When an O atom (in MoO2; bonded to Mo, and to Hf of the surface) of the adsorbed product of the step O-H* + O-MoO2Cl* → (O)2MoO2* + HCl (earlier: MoO2Cl2 binds at O-H and loses Cl as HCl) on hydroxylated m-HfO₂(001) at a bridging OH coverage of 7.6 nm⁻² (θ = 0.95 nm⁻²) is calculated with PBEsol ΔSCF on r2SCAN+rVV10 geometries (remark: its lab check passed, but had no case like this; the product may have lower forms), the binding energy Eb of the oxygen 1s level with respect to the vacuum level of the surface without adsorbates (calibrated to one measured line) is 535.72 eV and the ΔBE(O 1s) vs. the substrate peak is 0.31 eV.

We ran r2SCAN on C substituting for O near the a-HfO₂/a-InGaZnO₄ interface (6.7 Å from interface 1 on the amorphous InGaZnO₄ side) (remark: one site in one model; shallow levels aren't counted; includes a wider rearrangement of the stack) and found that its only stable charge state within the gap of amorphous InGaZnO₄ is 6 e.

When a single S dopant replacing a host atom 5.2 Å under the Mo(111) surface is calculated with r2SCAN+rVV10 on rescaled rev-vdW-DF2 geometries (remark: the same calculation in rev-vdW-DF2 missed its lab check on pure metals), the ΔE for host + H₂S(g) → host with S replacing one Mo + H₂(g) + Mo(s) is 1.68 eV.

When a surface Ti atom (bonded to 5 Si, and to Br of the adsorbate; 0.1 Å above the adsorbate-free surface's top heavy atom) beside adsorbed atomic Br on clean (001) face of TiSi₂ in the C54 structure (θ = 0.64 nm⁻²) is calculated with r2SCAN+rVV10 (remark: the thin slab distorts; the surface is metastable, as it has a lower form; includes a rearrangement of the slab; a bond of the surface opens), the shortest Ti-Si bond distance is 2.60 angstrom, the length of the longest titanium–silicon bond is 2.77 angstrom and the r(Ti_surf–Br_ads) is 2.65 angstrom.

We ran RPBE ΔSCF on r2SCAN+rVV10 geometries on a C atom (bonded to H and 2 C, and to 3 W of the surface) of intact adsorbed Pt(MeCp)Me3 on bare W(110) (coverage 0.88 per nm²) (remark: its lab check passed, but had no case like this; partly dissociated, with a bond stretched by over 18%; at best metastable, as a reacted form is lower) and found that its C 1s binding energy (referenced to the Fermi level, calibrated to one measured line) is 284.58 eV.

When an O atom (bonded to 2 In and 2 Ga at 1.92 to 2.48 Å) in amorphous indium gallium oxide with an atomic In:Ga ratio of 1:1 (defect-free, melt-quenched sample 7) is calculated with LAK on r2SCAN geometries (remark: such values missed their lab check; a learned potential made the glass), the oxygen-17 quadrupolar coupling C_Q is 3.21 MHz.

When an N atom (bonded to 2 C and Hf) of intact adsorbed Hf(NMe2)4 on uncovered, distorted (100) face of TaN in its cubic phase (θ = 0.65 nm⁻²) is calculated with RPBE ΔSCF on r2SCAN+rVV10 geometries (remark: its lab check passed, but had no case like this; the thin slab distorts; the surface is metastable, as it has a lower form; the slab is probably too thin, so it may be 0.4 eV off; the hole is probably overscreened in this small cell; a charge-transfer final state, so the main line may lie higher), the N 1s binding energy (referenced to the Fermi level, calibrated to one measured line) is 399.14 eV and the ΔBE(N 1s) vs. the substrate peak is 0.69 eV.

We ran HSE06 at r2SCAN's lattice on B on Si's site next to Be on Si's site in 4H-SiC (P63mc) (4H polytype, charge -1, C1 symmetry) and found that its shortest B–C bond length at the defect is 1.589 angstrom and its mean Be–C distance (defect Be to 3 C neighbours) is 1.796 angstrom.

When the homogeneous gas reaction in which SiBr₄ and GeH₄ swap ligands to yield SiHBr₃ and GeH₃Br is calculated with transition-state theory with Eckart tunneling on CCSD(T)//ωB97X-D3(BJ) (remark: not checked against measurements; its basis overbinds saddles with such heavy atoms, so the barrier is probably too low), the log₁₀ of the rate coefficient in cm³ molecule⁻¹ s⁻¹ at 100 °C in the high-pressure limit is -40.9, the log₁₀ of the rate coefficient in cm³ molecule⁻¹ s⁻¹ at 200 °C in the high-pressure limit is -35.0, the log₁₀ of the rate coefficient in cm³ molecule⁻¹ s⁻¹ at 300 °C in the high-pressure limit is -31.2 and the log₁₀ of the rate coefficient in cm³ molecule⁻¹ s⁻¹ at 400 °C in the high-pressure limit is -28.4.

When Hg_{Mg} in magnesium monoxide (spin-polarized, total moment 1 μB at charge state +1 and 0 μB at charge state 0) is calculated with HSE06 (remark: such energies were too low in their lab check), the vertical emission energy for radiative electron capture at charge state +1 is 4.40 eV, the vertical excitation energy from the defect level to the CBM, initial charge state 0 is 6.51 eV and the vertical optical transition energy for hole ionization at q = +1 is 2.14 eV.

When the first transition state in the aqueous cleavage of the Si-N bond of Si(NH2)2-NH in the ring Si(NH2)2NH(SiH2NH)3 (a cluster model of silicon nitride) by H3PO4 (3 further explicit waters, etchant at 1 mol/L, associative path; at this point: Si-O forms) is calculated with B3LYP-D4/C-PCM, the r(Si–N_leaving) is 1.714 angstrom, the imaginary-mode frequency νi (magnitude) is 57 cm-1, the forming Si–O bond distance is 3.070 angstrom and the bond angle between the attacking and departing groups is 87 °.

We ran r2SCAN on an O atom (bonded to 1 In and 2 Ga; 3.38 Å from the defect) at interstitial H (charge -1; as a hydroxyl; nearest metals Ga at 2.4 Å, Ga at 2.4 Å, Ga at 2.5 Å, In at 2.6 Å and Ga at 2.8 Å) in amorphous In-Ga-Zn oxide (In:Ga:Zn = 1:4:1) (remark: such values missed their lab check; a learned potential made the glass; metals trap two of the electrons, and in HSE06 such forms are almost never as stable as charge +1; includes a lasting rearrangement of the glass) and found that its oxygen-17 quadrupolar coupling C_Q is 5.51 MHz and its EFG asymmetry parameter η is 0.32.

When the reaction HI(g) → I(surface) + 1/2 H2(g) on bare 2×2-reconstructed Si(111) containing adatoms and rest atoms, following iodine adsorption to 10.4 × 10¹⁴ cm⁻² (periodic surface cell, 1.53 nm² in area) is calculated with HSE06//r2SCAN+rVV10 (remark: r2SCAN+rVV10 missed its lab check on metals; a rebuilt layer, which a real surface needn't reach), the mean ΔE_rxn from zero up to this coverage is -0.97 eV.

When an O atom (bonded to 2 In and 1 Ga at 1.87 to 2.12 Å) in amorphous In-Ga-Zn-O (In:Ga:Zn = 3:2:1) (defect-free, melt-quenched sample 7) is calculated with r2SCAN with semicore states (remark: such values missed their lab check; a learned potential made the glass), the oxygen-17 quadrupolar coupling C_Q is 5.21 MHz.

When a wurtzite Al₀.₆₇Sc₀.₃₃N(0001) thin-film capacitor with its top and bottom Rh(111) electrodes shorted together (8 cation planes thick, ordered alloy with zigzag chains of the rarer cation, fcc Rh strained to fit the film, abrupt single-domain model, polarized from bottom to top, with one N moved from the film's outermost layer into the electrode at the bottom interface, one per 83 Å², neutral cell, planes counted from the interface that the polarization points away from) is calculated with r2SCAN+rVV10 (remark: not checked against measurements), the out-of-plane polar displacement of cations relative to anions in cation layer 7 is 0.50 angstrom and the out-of-plane polar displacement of cations relative to anions in cation layer 8 is 0.55 angstrom.

We ran r2SCAN on r2SCAN+rVV10 geometries on a Fe atom (in C5H5FeO3; bonded to 3 C, and to 2 O of the surface) of the adsorbed product of the step O-Fe(C5H5)* + O3 → O-Fe(C5H5O3)* (earlier: FeCp2 binds at O-H and loses Cp as CpH) on (101) surface of α-cristobalite SiO₂ with a single-silanol density of 4.9 nm⁻² (θ = 0.61 nm⁻²) (remark: the product may have lower forms) and found that its atoms-in-molecules (AIM) charge on Fe in the ground state is 1.06 e and its Fe local magnetic moment (spin part, ground state) is 2.11 Bohr magnetons.

When the reaction Ru(EtCp)(dmpd)* → Ru(dmpd)* + (EtCp)* on Ru(10-15) precovered with 5.9 CO per nm² (1.69 nm² cell, dmpd: 2,4-dimethylpentadienyl) is calculated with harmonic transition-state theory on optB88-vdW//rev-vdW-DF2 (remark: the same calculation in rev-vdW-DF2 missed its lab check on clean surfaces' barriers; no saddle was found on the path; may be too fast, as any rise to the separated fragments isn't counted), the log10(kf/s⁻¹) at 200 °C is 12.9, the log10(kf/s⁻¹) at 300 °C is 13.1 and the log10(kf/s⁻¹) at 400 °C is 13.1.

We ran r2SCAN+rVV10 on an O atom (bonded to C, and to Cu of the surface) of intact adsorbed acetic acid on clean Cu₂O(111) (θ = 0.81 nm⁻²) (remark: another termination may be more stable; the surface is metastable, as it has a lower form; includes a rearrangement of the slab) and found that its d_O-C is 1.25 angstrom, its r(O_ads–Cu_surf) is 1.85 angstrom and its height along the surface normal, measured from the adsorbate-free slab's topmost heavy atom is 1.3 angstrom.

When an O atom (bonded to 3 In at 2.01 to 2.29 Å) in amorphous In-Ga-Zn oxide (In:Ga:Zn = 4:1:1) (defect-free, quenched sample 7) is calculated with r2SCAN with semicore states (remark: such values missed their lab check; a learned potential made the glass), the oxygen-17 quadrupolar coupling C_Q is 5.35 MHz.

We ran LDA on a 6-layer stack of BN in Ab Bc Ca Ab Ca Bc stacking (sites lettered from the bottom, anions in capitals) (remark: not checked against measurements) and found that its calculated band gap is 3.8 eV.

When Re_{Al} in alpha-aluminium oxide (spin-polarized, total moment 2 μB at charge state +2 and 3 μB at charge state +1) is calculated with HSE06 (remark: such values missed their lab check), the 0 K emission peak width (FWHM) for capture of a CBM electron by the +2 charge state is 0.77 eV and the emission linewidth at 0 K for hole capture by the +1 charge state is 0.70 eV.

We ran HSE06 on the F_{O}–V_{Si} pair in zircon (ZrSiO₄) (charge 0, spin 1/2, about Cs symmetry, nucleus: F with 2 Zr at 2.04 to 2.24 Å, part of the defect, 2.65 Å from the atom with the most spin) and found that its atomic spin population (Voronoi partitioning) is 0.000 electrons.

We ran optB86b-vdW on r2SCAN geometries on Na diffusing by the vacancy mechanism in orthorhombic zirconium disilicide (Cmcm) (on Si's site, paired with a Si vacancy, axes c < a < b) (remark: the same calculation in r2SCAN missed its lab check) and found that its activation energy for diffusion with a frozen-in vacancy concentration is 1.11 eV.

We ran ωB97X-D3(BJ) on gaseous Te(NEtMe)2 (name: bis(ethylmethylamido)tellurium) and found that its Hirshfeld charge on Te is 0.22 e and its Hirshfeld charge on each ethylmethylamido ligand is -0.11 e.